First-principles data

| Compound | Space group | Method | Result |
|---|---|---|---|
| monoclinic K3HoTm2S6 | #12 | r²SCAN+rVV10 | mean Bader effective charge QB of K 0.80 e; mean Bader effective charge QB of Ho 1.97 e; mean Bader effective charge QB of Tm 1.99 e; mean Bader effective charge QB of S -1.39 e |
| monoclinic Zr2Ti4Zn3C3 | #15 | r2SCAN meta-GGA | mean Bader effective charge QB of Zr 1.62 e; mean Bader effective charge QB of Ti 1.46 e; mean Bader effective charge QB of Zn -0.94 e; mean Bader effective charge QB of C -2.09 e |
| orthorhombic Zr2RuB6 | #55 | r2SCAN meta-GGA | mean Bader effective charge QB of Zr 1.78 e; mean Bader effective charge QB of Ru -0.07 e; mean Bader effective charge QB of B -0.58 e |
| monoclinic Ba3Al2P4 | #15 | r²SCAN+rVV10 | mean Bader effective charge QB of Ba 1.36 e; mean Bader effective charge QB of Al 2.10 e; mean Bader effective charge QB of P -2.07 e |
| SrGa2 | P6/mmm | r2SCAN meta-GGA | mean Bader effective charge QB of Sr 1.38 e; mean Bader effective charge QB of Ga -0.69 e |
| tetragonal ZnGa | #123 | r2SCAN meta-GGA | mean Bader effective charge QB of Zn 0.09 e; mean Bader effective charge QB of Ga -0.09 e |
| monoclinic Gd2GeO5 | #15 | r2SCAN meta-GGA | mean Bader effective charge QB of Gd 2.20 e; mean Bader effective charge QB of Ge 2.44 e; mean Bader effective charge QB of O -1.37 e |
| monoclinic BaAgBSe3 | #12 | r²SCAN+rVV10 | mean Bader effective charge QB of Ag 0.24 e; mean Bader effective charge QB of Ba 1.50 e; mean Bader effective charge QB of B 0.88 e; mean Bader effective charge QB of Se -0.87 e |
| rhombohedral Rb2K2HgBi2 | #166 | r²SCAN+rVV10 | mean Bader effective charge QB of Rb 0.73 e; mean Bader effective charge QB of K 0.74 e; mean Bader effective charge QB of Hg -0.51 e; mean Bader effective charge QB of Bi -1.22 e |
| CoPd3 | Pm-3m | r2SCAN meta-GGA | mean Bader effective charge QB of Co 0.59 e; mean Bader effective charge QB of Pd -0.20 e |
| ScPd8Al2 | Immm | r2SCAN meta-GGA | mean Bader effective charge QB of Sc 1.65 e; mean Bader effective charge QB of Pd -0.68 e; mean Bader effective charge QB of Al 1.89 e |
| orthorhombic ScAuAl2 | #63 | r2SCAN meta-GGA | mean Bader effective charge QB of Sc 1.52 e; mean Bader effective charge QB of Au -3.41 e; mean Bader effective charge QB of Al 0.94 e |
| tetragonal YRh2In | #123 | r2SCAN meta-GGA | mean Bader effective charge QB of Y 1.64 e; mean Bader effective charge QB of Rh -0.98 e; mean Bader effective charge QB of In 0.32 e |
| rhombohedral LaPdCuGa | #160 | r2SCAN meta-GGA | mean Bader effective charge QB of La 1.50 e; mean Bader effective charge QB of Pd -1.00 e; mean Bader effective charge QB of Cu -0.43 e; mean Bader effective charge QB of Ga -0.07 e |
| orthorhombic Mg2AlO2(BO3) | #55 | r2SCAN meta-GGA | mean Bader effective charge QB of Mg 1.75 e; mean Bader effective charge QB of Al 2.58 e; mean Bader effective charge QB of B 2.42 e; mean Bader effective charge QB of O -1.70 e |
| Ba3InGaSi2 | Imm2 | r2SCAN meta-GGA | mean Bader effective charge QB of Ba 1.18 e; mean Bader effective charge QB of In -0.41 e; mean Bader effective charge QB of Ga -0.51 e; mean Bader effective charge QB of Si -1.32 e |
| tetragonal Ca5Ga2Al | #140 | r2SCAN meta-GGA | mean Bader effective charge QB of Ca 1.29 e; mean Bader effective charge QB of Ga -1.80 e; mean Bader effective charge QB of Al -2.83 e |
| cubic Cs4RbCa3Br12 | #229 | r²SCAN+rVV10 | mean Bader effective charge QB of Cs 0.89 e; mean Bader effective charge QB of Rb 0.80 e; mean Bader effective charge QB of Ca 1.55 e; mean Bader effective charge QB of Br -0.75 e |
| orthorhombic CeU3O8 | #65 | r²SCAN+U | mean Bader effective charge QB of Ce 2.22 e; mean Bader effective charge QB of U 2.70 e; mean Bader effective charge QB of O -1.29 e |
| hexagonal Nb5Pt3O | #193 | r2SCAN meta-GGA | mean Bader effective charge QB of Nb 1.32 e; mean Bader effective charge QB of Pt -1.74 e; mean Bader effective charge QB of O -1.37 e |
| tetragonal Rb3Ca2I2Cl5 | #139 | r²SCAN+rVV10 | mean Bader effective charge QB of Rb 0.87 e; mean Bader effective charge QB of Ca 1.57 e; mean Bader effective charge QB of I -0.80 e; mean Bader effective charge QB of Cl -0.83 e |
| cubic NiInGa | #216 | r2SCAN meta-GGA | mean Bader effective charge QB of Ni -0.60 e; mean Bader effective charge QB of In 0.43 e; mean Bader effective charge QB of Ga 0.16 e |
| rhombohedral Zr2Ti3Cu2 | #160 | r2SCAN meta-GGA | mean Bader effective charge QB of Zr 1.00 e; mean Bader effective charge QB of Ti 0.31 e; mean Bader effective charge QB of Cu -1.47 e |
| triclinic C15H10Cl2O | #2 | r²SCAN+rVV10 | mean Bader effective charge QB of C 0.06 e; mean Bader effective charge QB of H 0.08 e; mean Bader effective charge QB of O -1.19 e; mean Bader effective charge QB of Cl -0.25 e |
| trigonal TmAgTe2 | #164 | r²SCAN+rVV10 | mean Bader effective charge QB of Ag 0.25 e; mean Bader effective charge QB of Tm 1.76 e; mean Bader effective charge QB of Te -1.00 e |
| YFe | Cmcm | r2SCAN meta-GGA | mean Bader effective charge QB of Y 1.39 e; mean Bader effective charge QB of Fe -1.39 e |
| Ba3In2Sb4 | C2/m | r²SCAN+rVV10 | mean Bader effective charge QB of Ba 1.31 e; mean Bader effective charge QB of In 0.38 e; mean Bader effective charge QB of Sb -1.17 e |
| triclinic C14H22Cl4N2NiO10 | #2 | r²SCAN+rVV10 | mean Bader effective charge QB of N -1.32 e; mean Bader effective charge QB of H 0.28 e; mean Bader effective charge QB of Ni 1.40 e; mean Bader effective charge QB of C 0.61 e; mean Bader effective charge QB of O -1.26 e; mean Bader effective charge QB of Cl -0.22 e |
| tetragonal Ca4Bi2Te | #122 | r²SCAN+rVV10 | mean Bader effective charge QB of Ca 1.39 e; mean Bader effective charge QB of Bi -1.99 e; mean Bader effective charge QB of Te -1.57 e |
| orthorhombic NaB12CP | #46 | r2SCAN meta-GGA | mean Bader effective charge QB of Na 0.85 e; mean Bader effective charge QB of B 0.12 e; mean Bader effective charge QB of C -2.01 e; mean Bader effective charge QB of P -0.34 e |
| monoclinic Ag5SnSe5 | #12 | r2SCAN meta-GGA | mean Bader effective charge QB of Ag 0.37 e; mean Bader effective charge QB of Sn 1.24 e; mean Bader effective charge QB of Se -0.62 e |
| trigonal CoRhTeO6 | #163 | r²SCAN+U | mean Bader effective charge QB of Co 1.53 e; mean Bader effective charge QB of Rh 1.62 e; mean Bader effective charge QB of Te 3.34 e; mean Bader effective charge QB of O -1.08 e |